When Sn5SSe4 (space group Immm, no. 71) is calculated with PET-MAD-S 1.6 (machine-learned potential), the formation energy is -0.42 eV/atom.
We ran DFT-LDA on WReS2Se2 (space group P-6m2, no. 187) and found that its formation energy is -0.53 eV/atom.
When Ti2CSe2 (space group I4/mmm, no. 139) is calculated with r²SCAN+rVV10, the formation energy is -0.83 eV/atom.
When BaMg4La (space group F-43m, no. 216) is calculated with PET-MAD-S 1.6 (machine-learned potential), the formation energy is -0.11 eV/atom.